Calculated properties

compound, symmetry, system, method, remark, result
Hf4Ru5Sn, P4/mmm, "(101) surface, 9.5 Å film", r²SCAN+SOC, -, density of states within about 0.2 eV of the Fermi energy 0.414 states/eV per atom
AuAg6In2, C2/m, -, GGA-PBEsol, -, density of states within about 0.4 eV of the Fermi energy 0.277 states/eV per atom; isotropic shear modulus μ (Hill approximation) 27.21 GPa; VRH Young's modulus 75.43 GPa; Hill-averaged Poisson ratio 0.386; polycrystalline P-wave velocity 3.616 km s⁻¹; vt (polycrystal) 1.556 km s⁻¹
Ba2BiNbO6, R3, "neutral Ba interstitial, 30-atom cell, from the pure elements", GGA-PBEsol, -, E_f 1.62 eV
HfPbTl2S4, "C2/c, no. 15", "neutral hafnium self-interstitial (Hf_i), 32-atom cell, μi = μi(pure element)", r²SCAN+rVV10, -, E_f 1.95 eV
Mo3TiSe3Te5, "P1, no. 1", "neutral titanium antisite on the molybdenum site (TiMo) (next to 1 Se and 5 Te), cell size N_atoms = 24", r²SCAN+rVV10, -, density of states within about 0.4 eV of the Fermi energy 0.587 states/eV per atom
CaO (burnt lime), "P6_3/mmc, no. 194", "(0001) surface plane, 9.5 Å thick", r2SCAN meta-GGA, -, E_vac − E_VBM 4.60 eV
(110)-oriented La2Mg3Ba surface, "P4/mmm, no. 123", 11.3 Å thick, r2SCAN meta-GGA, -, density of states within about 0.2 eV of the Fermi energy 1.069 states/eV per atom
(100)-oriented Ir2TiCaGe surface, "I-4m2, no. 119", 8.1 Å thick, HSE06 hybrid DFT, -, density of states within about 0.2 eV of the Fermi energy 0.513 states/eV per atom
Mn2CoS3O3, Cm, -, r2SCAN meta-GGA, doubtful: it includes the strain energy of another functional's geometry, formation energy per atom -0.99 eV per atom
Al2TaTi5C4, "P-3m1, no. 164", "neutral aluminum antisite on the titanium site (AlTi) (site 2 of 3), cell size N_atoms = 48", N12, -, density of states within about 0.4 eV of the Fermi energy 0.377 states/eV per atom
SrReF6, Fm-3m, "(001) surface, 13.0 Å film", GGA-PBEsol, -, specific surface energy 0.28 J m⁻²
AlCoMn2, "F-43m, no. 216", "substitutional cadmium on the manganese site (CdMn) (next to 4 Co and 4 Mn), 1 of 16 replaced", mBEEF, doubtful: it includes the strain energy of another functional's geometry, substitutional energy 0.98 eV
Hf6GeAs2, "P31m, no. 157", "neutral oxygen interstitial (O_i), cell size N_atoms = 27", r2SCAN meta-GGA, -, maximum atomic displacement in the host lattice 0.241 Å
(010)-oriented NdH2O2Cl surface, "P2_1/m, no. 11", 5.7 Å thick, PBEsol+U+SOC, -, conduction band minimum below the vacuum level 2.23 eV
Pt5PdTe4S8, P1, -, r²SCAN+D3(BJ), -, mean atomic volume 21.2 Å3/atom
CuK2Sb, "Cmcm, no. 63", -, SOGGA, -, formation energy per atom -0.22 eV per atom